First-principles data

When intermetallic Hf2ZrRu3 [P4/mmm] is calculated with DFT (r2SCAN), the Drude plasma frequency is 4.29 eV, the RMS Fermi velocity is 7.85 ×10⁵ m/s, the ρ_0λ product is 21.5 ×10⁻¹⁶ Ω m², the minimum unscreened plasma frequency is 4.28 eV, the maximum plasma energy ħω_p is 4.29 eV and the resistivity scaling figure of merit ρλ for the best axis is 21.1 ×10⁻¹⁶ Ω m². We ran DFT (r2SCAN) on intermetallic BaZnSn [P63/mmc] and found that its Drude plasma frequency is 1.56 eV, its RMS Fermi velocity is 4.32 ×10⁵ m/s, its ρ_0λ product is 98.4 ×10⁻¹⁶ Ω m², its minimum unscreened plasma frequency is 0.88 eV, its maximum plasma energy ħω_p is 1.81 eV and its resistivity scaling figure of merit ρλ for the best axis is 78.5 ×10⁻¹⁶ Ω m². When BaMg9Ga2 [I41/amd] is calculated with DFT (r2SCAN), the Drude plasma frequency is 2.97 eV, the RMS Fermi velocity is 4.30 ×10⁵ m/s, the ρ_0λ product is 26.2 ×10⁻¹⁶ Ω m², the minimum unscreened plasma frequency is 2.66 eV, the maximum plasma energy ħω_p is 3.51 eV and the resistivity scaling figure of merit ρλ for the best axis is 20.2 ×10⁻¹⁶ Ω m². We ran DFT (r2SCAN) on intermetallic Pd7Ga2Sn [I4/mmm] and found that its Drude plasma frequency is 4.24 eV, its RMS Fermi velocity is 6.73 ×10⁵ m/s, its ρ_0λ product is 19.8 ×10⁻¹⁶ Ω m², its minimum unscreened plasma frequency is 3.95 eV, its maximum plasma energy ħω_p is 4.37 eV and its resistivity scaling figure of merit ρλ for the best axis is 19.2 ×10⁻¹⁶ Ω m². We ran DFT (r2SCAN) on intermetallic Hf2Ta2Ir [I4/mmm] and found that its Drude plasma frequency is 4.82 eV, its RMS Fermi velocity is 4.27 ×10⁵ m/s, its ρ_0λ product is 9.41 ×10⁻¹⁶ Ω m², its minimum unscreened plasma frequency is 3.09 eV, its maximum plasma energy ħω_p is 5.48 eV and its resistivity scaling figure of merit ρλ for the best axis is 7.35 ×10⁻¹⁶ Ω m². We ran DFT (r2SCAN) on intermetallic MnAl5 [P-62m] and found that its Drude plasma frequency is 4.10 eV, its RMS Fermi velocity is 4.85 ×10⁵ m/s, its ρ_0λ product is 15.4 ×10⁻¹⁶ Ω m², its minimum unscreened plasma frequency is 3.95 eV, its maximum plasma energy ħω_p is 4.39 eV and its resistivity scaling figure of merit ρλ for the best axis is 12.7 ×10⁻¹⁶ Ω m². We ran DFT (r2SCAN) on the copper chromium telluride Cu4CrTe4 [I-42m] and found that its Drude plasma frequency is 2.52 eV, its RMS Fermi velocity is 3.70 ×10⁵ m/s, its ρ_0λ product is 30.0 ×10⁻¹⁶ Ω m², its minimum unscreened plasma frequency is 2.22 eV, its maximum plasma energy ħω_p is 2.66 eV and its resistivity scaling figure of merit ρλ for the best axis is 27.0 ×10⁻¹⁶ Ω m². When the scandium hafnium rhodium silicide ScHfRh4Si2 [Amm2] is calculated with DFT (r2SCAN), the Drude plasma frequency is 3.34 eV, the RMS Fermi velocity is 3.97 ×10⁵ m/s, the ρ_0λ product is 18.8 ×10⁻¹⁶ Ω m², the minimum unscreened plasma frequency is 2.56 eV, the maximum plasma energy ħω_p is 3.85 eV and the resistivity scaling figure of merit ρλ for the best axis is 14.8 ×10⁻¹⁶ Ω m². We ran DFT (r2SCAN) on Ca3RhSn [Fmmm] and found that its Drude plasma frequency is 2.74 eV, its RMS Fermi velocity is 4.81 ×10⁵ m/s, its ρ_0λ product is 34.0 ×10⁻¹⁶ Ω m², its minimum unscreened plasma frequency is 2.21 eV, its maximum plasma energy ħω_p is 3.29 eV and its resistivity scaling figure of merit ρλ for the best axis is 27.2 ×10⁻¹⁶ Ω m². We ran DFT (r2SCAN) on intermetallic TiAg3Zn4 [P4/mmm] and found that its Drude plasma frequency is 5.53 eV, its RMS Fermi velocity is 7.47 ×10⁵ m/s, its ρ_0λ product is 13.1 ×10⁻¹⁶ Ω m², its minimum unscreened plasma frequency is 4.25 eV, its maximum plasma energy ħω_p is 6.07 eV and its resistivity scaling figure of merit ρλ for the best axis is 11.1 ×10⁻¹⁶ Ω m². We ran DFT (r2SCAN) on Ba2Ag3Zn2 [C2/m] and found that its Drude plasma frequency is 3.34 eV, its RMS Fermi velocity is 4.14 ×10⁵ m/s, its ρ_0λ product is 20.4 ×10⁻¹⁶ Ω m², its minimum unscreened plasma frequency is 2.98 eV, its maximum plasma energy ħω_p is 3.73 eV and its resistivity scaling figure of merit ρλ for the best axis is 17.2 ×10⁻¹⁶ Ω m². When intermetallic CaLaMg2Ag4 [R-3m] is calculated with DFT (r2SCAN), the Drude plasma frequency is 4.00 eV, the RMS Fermi velocity is 5.16 ×10⁵ m/s, the ρ_0λ product is 17.3 ×10⁻¹⁶ Ω m², the minimum unscreened plasma frequency is 3.81 eV, the maximum plasma energy ħω_p is 4.36 eV and the resistivity scaling figure of merit ρλ for the best axis is 14.8 ×10⁻¹⁶ Ω m².